{"compound": "Pd16Si7Ta6", "space_group": "Fm-3m", "method": "r²SCAN", "magnetic moment [μB/atom]": 0.00}
{"compound": "Ba4O16Ta3Ti2Tl", "space_group": "P4/mmm", "method": "HSE06", "theoretical least direct gap [eV]": 3.42}